DFT results

At the DFT-PBEsol level, tetragonal Hf3Rh2Cu in #123 (remark: without LO-TO splitting) shows a highest phonon wavenumber at q = 0 (without LO–TO splitting) of 160 cm^-1.

At the DFT-r2SCAN level, Ag2PbO2 in C2/c (+2.4% biaxial strain in the (010) plane) (remark: without LO-TO splitting) shows a highest phonon wavenumber at q = 0 (without LO–TO splitting) of 469 cm^-1.

According to DFT-r2SCAN, orthorhombic Sc2InN3 in #71 (remark: without LO-TO splitting) has a highest phonon wavenumber at q = 0 (without LO–TO splitting) of 559 cm^-1.

At the DFT-PBEsol level, rhombohedral HfNb4 in #166 (remark: without LO-TO splitting) shows a highest phonon wavenumber at q = 0 (without LO–TO splitting) of 179 cm^-1.

At the DFT-r2SCAN level, trigonal Co2AgAl in #156 (uniaxially strained by +2% along [1-100], zero transverse strain) (remark: without LO-TO splitting) shows a highest phonon wavenumber at q = 0 (without LO–TO splitting) of 319 cm^-1.

According to DFT-r2SCAN, tetragonal Ga2At3 in #141 (remark: without LO-TO splitting) has a highest phonon wavenumber at q = 0 (without LO–TO splitting) of 107 cm^-1.

At the DFT (LDA) level, Hf3SnO8 in P-43m (remark: without LO-TO splitting) shows a highest phonon wavenumber at q = 0 (without LO–TO splitting) of 723 cm^-1.

According to DFT-r2SCAN, trigonal Ga2Al4P3Sb3 in #156 (remark: without LO-TO splitting) has a highest phonon wavenumber at q = 0 (without LO–TO splitting) of 442 cm^-1.

At the DFT-r2SCAN level, CdMg3S4 in R3m (at 0.5 GPa) (remark: without LO-TO splitting) shows a highest phonon wavenumber at q = 0 (without LO–TO splitting) of 402 cm^-1.

According to GAM, HfPdAgAl in F-43m (at 10 GPa) (remark: without LO-TO splitting) has a highest phonon wavenumber at q = 0 (without LO–TO splitting) of 272 cm^-1.

At the GFN1-xTB (tight binding) level, orthorhombic ordered Al0.5Ga0.5Sb0.25As0.75 in #25 (+1.5% biaxial strain in (001), no Poisson relaxation) (remark: without LO-TO splitting) shows a highest phonon wavenumber at q = 0 (without LO–TO splitting) of 340 cm^-1.

At the DFT-PBEsol level, tetragonal calcium disulfide (CaS2) in #140 (remark: without LO-TO splitting) shows a highest phonon wavenumber at q = 0 (without LO–TO splitting) of 482 cm^-1.